DFT results

Compound; Space group; Functional; Result; experiment
La2CeO5; R-3m; r2SCAN; "D_calc 6.76 g/cc; energy relative to competing phases 10 meV atom⁻¹; cohesive energy E_c 6.94 eV per atom"; -
Th2Co2Bi intermetallic; Pmmn, orthorhombic; r2SCAN+rVV10; "D_calc 11.45 g/cc; energy relative to competing phases 173 meV atom⁻¹; cohesive energy E_c 5.28 eV per atom; electronic density of states at the Fermi level N(E_F) 0.65 per eV per atom"; -
AlSb (aluminium antimonide); -; r2SCAN+D4; D_calc 4.23 g/cc; density = 4.26 g/cm³ (cubic, 298 K)
lithium magnesium indium fluoride LiMgInF6; P312, trigonal; r2SCAN; "D_calc 4.29 g/cc; cohesive energy E_c 4.46 eV per atom"; -